First-principles data

Q: What does PBE+D3(BJ) give for W₂S₃Se (No. 11)?
A: The atomic volume is 18 Å³ per atom.